Calculated properties

Q: What does DFT-r2SCAN give for orthorhombic ordered Mg0.4Cd0.6Se [Cmc2_1, #36]?
A: The algebraically smallest principal piezoelectric strain constant under a polar-axis field is -3.8 pC/N, the k²_max (thickness-shear mode) is 3.0 %, the highest e31,f of a substrate-clamped film is 0.31 C/m², the largest ratio of the squared effective piezoelectric coefficient e31,f to the absolute permittivity is 1.3 GPa and the sensor FOM (clamped thin film) is 4.0 GV/m.

Task: estimate the DFT-r2SCAN result for rhombohedral Sc2Zr5O13 [R3, #146].
Answer: algebraically smallest principal piezoelectric strain constant under a polar-axis field -2.7 pC/N, k²_max (thickness-shear mode) 2.0 %, highest e31,f of a substrate-clamped film 0.90 C/m² and largest ratio of the squared effective piezoelectric coefficient e31,f to the absolute permittivity 2.3 GPa

Task: estimate the DFT-PBEsol result for orthorhombic MgGeN2 [Pna21].
Answer: algebraically smallest principal piezoelectric strain constant under a polar-axis field -4.3 pC/N, k²_max (thickness-shear mode) 8.5 %, highest e31,f of a substrate-clamped film 1.15 C/m² and largest ratio of the squared effective piezoelectric coefficient e31,f to the absolute permittivity 13.9 GPa